Calculated properties

crystal & symmetry & method & ΔH$_f$ [eV per atom] \\
\hline
Pb$_2$SnTiO$_6$ & R3m, rhombohedral & DFT (PBEsol) & -1.9 \\
TiTaCoAl$_3$ & Amm2, orthorhombic & DFT (PBEsol) & -0.3 \\
InBN2 & P-6m2 & DFT (LDA) & 0.8 \\
Dy4Ni13C4 & Cmmm & DFT (PBE) & -0.4 \\